Calculations on RhPtAl₂ (space group #123) with DFT-r2SCAN yield an atomic volume of 13.8 A^3/atom.
With DFT (LDA), we obtain for Cd₄SSeTe₂ (space group #156) a formation energy from the elements of -0.46 eV per atom.
Calculations on Hf₃S₄Te₂ (space group #156) with DFT (LDA) yield a density of states within about 0.2 eV of the Fermi energy of 0.253 states/eV per atom.
Calculations on CdZn₄Te₅ (space group #160) with DFT-PBEsol (remark: without LO-TO splitting) yield a highest phonon wavenumber at q = 0 (without LO–TO splitting) of 196 cm^-1.
With PET-OMat-S (machine-learned potential), we obtain for Mg₂HgZnTe₄ (space group #156) (remark: without LO-TO splitting) a highest phonon wavenumber at q = 0 (without LO–TO splitting) of 268 cm^-1.
With LC-ωPBE, we obtain for Al₅As₃O₃ (space group #25) a theoretical minimum direct energy gap of 5.272 eV.
Calculations on rhombohedral Al₄C₃ (space group #166) (-2% biaxial strain in the (10-10) plane) with DFT-PBEsol yield a theoretical minimum direct energy gap of 1.777 eV.
Calculations on Be₂Mg₂SeTe₃ (space group #115) with DFT-HSE06 yield a frequency of the lowest Γ-point optical mode (negative values denote imaginary frequencies) of 39.58 cm^-1.
Calculations on Ba₂ZrMnO₆ (space group #225) with PET-OMat-S (machine-learned potential) (remark: not the ground state) yield a bulk modulus B of 146 GPa.
Calculations on Sn3SeS5 (space group R3) (-1.5% uniaxial strain along [11-20]) with HSE06+D3(BJ) yield a theoretical Eg of 1.91 eV.
With HSEsol, we obtain for Au₃Ag₄ (space group #71) (+1.2% uniaxial strain along [010]) a theoretical Eg of 0.00 eV.
With DFT-HSE06, we obtain for ZrNi2Cu (space group I4/mmm) a frequency of the lowest Γ-point optical mode (negative values denote imaginary frequencies) of 141.7 cm^-1.
Calculations on Al₄S₂Te₃Se (space group #1) with DFT-r2SCAN yield an average high-frequency dielectric constant of 5.684 and a long-wavelength index of refraction (isotropic average) of 2.384.
Calculations on Ga₃Al₄P₆Sb (space group #160) with DFT-PBEsol yield a frequency of the lowest Γ-point optical mode (negative values denote imaginary frequencies) of 34.90 cm^-1, an isotropic average of the lattice thermal conductivity tensor at 300 K of 23.20 W/(m K), a κph(300 K) perpendicular to the c axis of 29.59 W/(m K), a c-axis component of the lattice thermal conductivity tensor at 300 K of 10.42 W/(m K) and an isotopically pure lattice thermal conductivity κ_pure at 300 K, averaged over x, y and z of 23.64 W/(m K).
Calculations on Y₃Co₂Zn (space group #123) with DFT-PBEsol yield a frequency of the lowest Γ-point optical mode (negative values denote imaginary frequencies) of 62.96 cm^-1.
Calculations on HfSnSe₄ (space group #10) with vdW-DF-cx (remark: doubtful: it includes the strain energy of another functional's geometry) yield an E_mix (ref. SnSe₂ and HfSe₂, both P-3m1) of 53.10 meV per atom.
Calculations on La₃Zn₂Ga (space group #123) with DFT-r2SCAN yield a density of states within about 0.2 eV of the Fermi energy of 1.030 states/eV per atom, a direction-averaged Drude plasma frequency of 3.988 eV, an intraband plasma energy for polarisation parallel to the basal plane of 3.906 eV, a c-axis Drude plasma frequency of 4.149 eV, an orientationally averaged ρλ figure of merit of 13.32 10⁻¹⁶ Ω m² and a basal-plane ρλ of 13.29 10⁻¹⁶ Ω m².
Calculations on RbNaZnO₂ (space group #107) with BLYP yield a formation energy from the elements of -1.38 eV per atom.
With HISS+SOC, we obtain for Cd₃Zn₂S₄Te (space group #160) a theoretical minimum direct energy gap of 1.227 eV.
With DFT-HSE06, we obtain for Hg2Be3S5 (space group R3m) a theoretical Eg of 1.90 eV.
With DFT-HSE06, we obtain for MgHfNiPd (space group Cmm2) a formation energy from the elements of -0.56 eV per atom.
With DFT-HSE06, we obtain for ZnCrF₆ (space group #148) (+2.4% uniaxial strain along [0001], other dimensions held) a largest on-site spin moment of 1.738 μ_B, a strain energy of 1.906 meV per atom and a uniaxial stress σ (positive in tension) of 1.994 GPa.
With evGW0@PBEsol, we obtain for GaAlN₂ (space group #59) (-3% biaxial strain in the (100) plane) a theoretical Eg of 3.76 eV.
Calculations on HfMoTi₂N₄ (space group #25) with DFT-r2SCAN yield a density of states within about 0.2 eV of the Fermi energy of 0.479 states/eV per atom.